Calculated properties

Crystal; Space group; Case; Functional; Remark; Result
Ga4Sb3P; P-43m; -1.5% uniaxial strain along [111]; DFT (PBEsol); without LO-TO splitting; highest phonon wavenumber at q = 0 (without LO–TO splitting) 317 cm-1
Zr3Sc3Ru2Pd4; I4/mmm, No. 139; -; rVV10; -; mean atomic volume 18.3 Å3/atom
ordered NbGa0.5Al1.5; R-3m, No. 166; P = 9 GPa; HSE06 hybrid DFT; -; mean atomic volume 14.7 Å3/atom
Cs2HgClBr3; Immm, No. 71; -1% (100) biaxial strain; r2SCAN meta-GGA; -; mean atomic volume 38.4 Å3/atom
Pt3SSe2Te3; P3m1, No. 156; -; rVV10; -; mean atomic volume 23.6 Å3/atom
Sr2ZnIn3; Cm, No. 8; -; DFT (PBEsol); without LO-TO splitting; highest phonon wavenumber at q = 0 (without LO–TO splitting) 155 cm-1
Al2InP3; P6_322, No. 182; -3.6% (10-10) biaxial strain; DFT-LDA; doubtful; lowest zone-center optical phonon frequency (negative if imaginary) -25.38 cm-1
Sn2PtS6; P-3m1, No. 164; -; rVV10; -; E_f -0.48 eV per atom